First-principles data

| Compound | Symmetry | System | Functional | Remark | Surface energy [J/m²] |
|---|---|---|---|---|---|
| ZnBa2NAs (010) | P21/m | 8.3-Å-thick slab | r2SCAN+D3(BJ)-ATM+SOC | doubtful: it includes the strain energy of another functional's geometry | 0.87 |
| In2ZnLa3 (10-10) | P-3m1 | 4.7-Å-thick slab | HSE06 hybrid DFT | doubtful: it includes the strain energy of another functional's geometry | 0.88 |
| AlAu6Pd2 (110) | C2/m | 11.6-Å-thick slab | HSE06 hybrid DFT | doubtful: it includes the strain energy of another functional's geometry | 1.16 |
| Ga2PdY (010) | Cmcm | 15.0-Å-thick slab | r2SCAN meta-GGA | - | 1.22 |
| Fe2GdB2 (100) | I4/mmm | 7.2-Å-thick slab | HISS | doubtful: it includes the strain energy of another functional's geometry | 1.50 |
| Zr2MoGe6 | C222 | (001) surface, 20.6 Å film | r2SCAN meta-GGA | - | 1.48 |
| SnCd3Se4 (100) | I-42m | 6.2-Å-thick slab | HSE06 hybrid DFT | - | 0.47 |
| In4AgY5 (110) | P4/mmm | 10.0-Å-thick slab | BLYP | doubtful: it includes the strain energy of another functional's geometry | 0.67 |